IrF(ads) → Ir(ads) + F(ads) on Si-covered Ir(111) (16.5 Si atoms/nm²), lateral cell area: 1.03 nm²
functional: optB88-vdW//rev-vdW-DF2
remark: the same calculation in rev-vdW-DF2 missed its lab check on clean surfaces' barriers; the layer has a lower arrangement that the search missed; the surface itself rearranges; counts from the reactant's rearranged layer; the top may be too high, as its layer is in a higher form than the reactant's; the layer is metastable
energy of the transition state less that on the clean surface, both relative to the gas: -2.67 eV

the aqueous conversion of [Ca(C6H5O2)(H2O)5]⁺ (pentagonal bipyramidal, singlet, ligand bound by 1 phenolic O and 1 phenolic OH, protonated at coordinated phenolic O) to [Ca(C6H5O2)(H2O)4]⁺ (octahedral, singlet, ligand bound by 1 phenolic O and 1 phenolic OH, protonated at coordinated phenolic O), balanced by liquid water; ligand, in any protonation state: catecholate
functional: LC-ωPBE-D3(BJ)/SMD//B3LYP-D4 with no outer waters
remark: not checked against measurements
standard Gibbs energy change at 25 °C: 2.2 kJ/mol

trisilylamine adsorbed on hydroxylated monoclinic HfO2(001), with 7.6 bridging OH per nm², intact molecule, surface coverage 0.95 nm^-2
functional: r2SCAN+rVV10
net Bader charge on the adsorbate: 0.19 e
vacuum level shift on adsorption: 0.02 eV

H⁺ release from aqueous [Sc(C₆H₆O₇)(H₂O)₄]⁺ to form dissolved [Sc(C₆H₅O₇)(H₂O)₄], ligand, in any protonation state: citrate
functional: r2SCAN-D4/SMD//B3LYP-D4 with 12 explicit outer waters
remark: the same calculation in ωB97M-V/SMD missed its lab check; the method's mean absolute error on like measurements is 2.6 log units
pKa at 25 °C: 1.0

zinc-blende ZnSe [F-43m], Ag on Zn's site, net spin 1 μB at charge 0 and 0 μB at charge -1
functional: HISS
remark: such values missed their lab check
vertical emission energy if radiative (electron capture at charge 0): 2.20 eV
vertical photoionization energy (electron release from charge -1): 2.60 eV
vertical emission energy if radiative (hole capture at charge -1): 0.27 eV
vertical photoionization energy (hole release from charge 0): 0.66 eV

a-InGaO (In:Ga = 2:1), In atom (bonded to 5 O at 2.06 to 2.19 Å), pristine, quenched model 4
functional: LAK on r2SCAN geometries
remark: such values missed their lab check, which had only other elements; a learned potential made the glass
quadrupole coupling C_Q of ¹¹⁵In: -155 MHz

tellurium-doped InSb (F-43m) with a dopant concentration of 4.5×10²⁰ atoms/cm³ (3.12% of the antimony replaced), non-SOC calculation, ordered array of charge-neutral dopants, undoped r2SCAN+rVV10 cell parameters
functional: LAK on r2SCAN geometries
remark: the same calculation in HSE06 missed its lab check; the sampled k-points may miss some valleys
Fermi level above the valence band edge: 1.204 eV
rise of the absorption edge: 0.934 eV
optical effective mass of the electrons: 0.190 m_e
unscreened plasma energy: 1.81 eV

diffusion of the Al self-interstitial along the coincidence interface of RuAl(110) with Ta-terminated WC-type TaN(0001), 6:10 lattice match, 24.7° rotation, strains of 1.6% and -0.5% in TaN
functional: PBEsol
remark: the same calculation in r2SCAN missed its lab check; an idealized interface; the defect's lowest form includes an antisite, and might come apart; a path might leave an antisite behind
migration barrier in the easiest direction minus the bulk's, plus the segregation energy: -0.66 eV

α-Al₂O₃ [#167], P replacing Al (P_{Al}), neutral charge state
functional: PBEsol (partly with r2SCAN force constants) + T-matrix
remark: not checked against measurements
lowest resonant phonon-scattering frequency (sharp or broad, from the scattering phase shifts): 5.2 THz

MoO2Cl2 adsorbed on AlN(10-10), with one OH on each top Al and one H on each top N, coverage 1.08 per nm², intact
functional: r2SCAN+rVV10
remark: the surface is metastable, as it has a lower form
deformation energy of the surface: 0.63 eV
deformation energy of the adsorbate: 1.14 eV
interaction energy of the deformed adsorbate and surface: -3.37 eV
nonlocal dispersion term of the adsorption energy: -0.44 eV
zero-point energy change on adsorption: 0.02 eV
highest harmonic wavenumber of the adsorbate: 1021 cm-1

O interstitial in amorphous In₂O₃, site where it relaxes to a peroxide ion at charge 0, O bonded to In (2.17, 2.46, 2.46 Å) and its partner O to In (2.12, 2.22 Å), EF at the conduction band bottom, against ½O₂
functional: HSE06
remark: a learned potential made the glass; not checked against measurements, and a related check on crystals missed; one site in one model; may include the glass's own relaxation
formation energy (charge -2): -0.53 eV

BP:Si (F-43m, [Si] = 2.7×10²¹ cm⁻³, 6.25% of the B sublattice), periodically doped with neutral impurities, r2SCAN cell parameters from before doping, excluding SOC
functional: TASK on r2SCAN geometries
remark: not checked against measurements
band velocity relative to the undoped band's (corrected for the array's band folding, at the Fermi surface): 0.99
spectral weight kept by the unfolded band (at the Fermi surface): 98 %
share of the band on Si (at the Fermi surface): 5.4 %
share of the band on the replaced atom before doping (at the Fermi surface): 2.3 %

free-standing 4-cation-layer (0001) slab of hexagonal P-3m1 La₂O₃, 2 O added as peroxide to each face per 53 Å² cell, 2×2, Miller indices referred to a 3.9 × 3.9 × 6.1 Å cell
functional: r2SCAN+rVV10
remark: not checked against measurements
mean bond length in cation layer 1 (counted from the surface, mean of both faces): 2.422 Å
mean bond length in cation layer 2 (counted from the surface, mean of both faces): 2.444 Å

rutile TiO₂ [#136], Pt replacing Ti (Pt_{Ti}), charge +1, spin 1/2, about C1 symmetry, nucleus: O with 3 Ti at 1.93 to 1.99 Å, 2.76 Å from the atom with the most spin, mean of 2 alike
functional: r2SCAN on HSE06 geometries
remark: in a test radical the isotropic part was over 25% off the all-electron value
isotropic ¹⁷O hyperfine coupling a: -3.70 MHz
axial ¹⁷O hyperfine coupling b (A∥ = a + 2b): -3.21 MHz

reaction Ru(tmm)(CO)3* → Ru(CH2C(CH)CH2)(CO)3* + H* on Al-terminated RuAl(100) precovered with 14.9 Al per nm², 1.61 nm² cell, tmm: trimethylenemethane
functional: harmonic transition-state theory on r2SCAN+rVV10//rev-vdW-DF2
remark: the same calculation in rev-vdW-DF2 missed its lab check on clean surfaces' barriers; the surface itself rearranges; an adsorbed state may be short-lived; the layer is metastable; a lower path, on which other bonds change too, may exist; may be too fast, as any rise to the separated fragments isn't counted
log10 of the forward rate constant in s⁻¹ (200 °C): -10.0
log10 of the forward rate constant in s⁻¹ (300 °C): -5.4
log10 of the forward rate constant in s⁻¹ (400 °C): -2.1

amorphous In-Ga-Zn-O (In:Ga:Zn = 1:1:4), O atom (bonded to 2 In, 1 Ga and 1 Zn; 3.88 Å from the defect) at an O vacancy with one H 3.0 Å away (charge -1; as H on metal; the missing O was bonded to 1 In and 2 Zn; the metals nearest to the vacant site are In at 1.5 Å, Zn at 1.7 Å, Zn at 2.6 Å, Ga at 3.1 Å and Zn at 3.1 Å)
functional: r2SCAN
remark: not checked against measurements; a learned potential made the glass; metals trap two of the electrons, and in HSE06 such forms are almost never as stable as charge +1; without the cell's charged background, about 0.2 eV higher per unit of positive charge; with the core hole its sign may differ
initial-state O 1s binding-energy shift (relative to its element's mean in the defect-free film): -0.13 eV
initial-state O 1s binding-energy shift (relative to the same atom without the defect): 0.06 eV

diamond (C), C-Mg pair (Cᵢ–Mg_{C}), charge -1, spin 1/2, about Cs symmetry, nucleus: Mg with 11 C at 1.88 to 2.58 Å, part of the defect, 3.57 Å from the atom with the most spin
functional: DD-PBE0 on HSE06 geometries
quadrupole coupling eQVzz/h of ²⁵Mg: 19.0 MHz
net spin on the atom (in its Voronoi cell): 0.001 electrons

amorphous In-Ga-Zn-O (In:Ga:Zn = 3:1:2), metal with a share of the trapped electrons at an O vacancy holding one H (charge -1; with two electrons trapped on metals)
functional: LAK on r2SCAN geometries
remark: such values missed their lab check, which had only other elements; a learned potential made the glass; most sites may ionize in a larger cell; some sites aren't minima in HSE06; some sites include a lasting rearrangement of the glass; most sites are probably less stable than at charge +1
size of the quadrupole coupling C_Q of ¹¹⁵In (mean over 28 sites where that is In): 268 MHz
size of the quadrupole coupling C_Q of ¹¹⁵In (lowest of 28 sites where that is In): 87 MHz
size of the quadrupole coupling C_Q of ¹¹⁵In (highest of 28 sites where that is In): 431 MHz
scatter (1σ) of the size of the quadrupole coupling C_Q of ¹¹⁵In (over 28 sites where that is In): 89 MHz
size of the quadrupole coupling C_Q of ¹¹⁵In (mean over the 10 sites where it's bonded to 3 O): 302 MHz
size of the quadrupole coupling C_Q of ¹¹⁵In (mean over the 6 sites where it's bonded to 4 O): 259 MHz

O vacancy whose neighbors include 2 N in place of 2 O, near the interface of a-ZrO₂ on a-Al₂O₃, 0.1 Å from interface 1 on the amorphous Al₂O₃ side
functional: HSE06
remark: one site in one model; involves a charge at which two N have bonded as N2 or its anion
net spin moment (charge state +6): 0.00 μB

monoclinic ZrO₂(-111) hydroxylated to 4.5 bridged OH groups/nm², Cl atom (bonded to Zr of the surface; accepting an H bond from O) of reacted HfCp2Cl2 (split into C10H10ClHf (on O) and Cl (on Zr)), adsorption density 0.75 nm⁻²
functional: PBEsol ΔSCF on r2SCAN+rVV10 geometries
remark: not checked against measurements; other products may be lower
core-level Cl 2p3/2 binding-energy shift (relative to Cl bonded to Hf in gaseous HfCp2Cl2): -1.64 eV

N_O point defect close to the interface of amorphous HfO₂ on amorphous InGaZn₄O₇, 0.7 Å deep in the a-HfO₂ layer measured from interface 2, bonded to 3 Hf
functional: HSE06
remark: one site in one model; a metastable level; includes a wider rearrangement of the stack; not converged with the cell's size; this method missed its lab check
transition level above valence band of amorphous InGaZn4O7 (+2/+1): 2.03 eV
transition level below conduction band of amorphous InGaZn4O7 (+2/+1): 0.45 eV
transition level above valence band of amorphous HfO2 (+2/+1): 2.03 eV
transition level below conduction band of amorphous HfO2 (+2/+1): 3.53 eV

LiNbO3-type LiTaO₃, Pb replacing Ta (Pb_{Ta})
functional: DD-RSH-CAM
remark: this method missed its lab check
highest stable charge: 3 e
lowest stable charge: -3 e

clean AlAs(110) surface, reaction Mg (adatom) + Al (top layer) → Mg (top layer) + Al (adatom) (an adatom's exchange into the top layer), lateral cell area of 1.36 nm²
functional: transition-state theory on r2SCAN+rVV10
remark: not checked against measurements
log10 of the rate constant of crossing the barrier in s⁻¹ (400 °C): 2.1
log10 of the rate constant of crossing the barrier in s⁻¹ (550 °C): 4.2
log10 of the rate constant of crossing the barrier in s⁻¹ (700 °C): 5.6

monoclinic Ga₂O₃, N-N pair (N_{O}–N_{O}), q = +2, 3-fold coordinated O site, Ci symmetry
functional: PBEsol at r2SCAN's lattice
bond length N-N (at the defect): 1.243 Å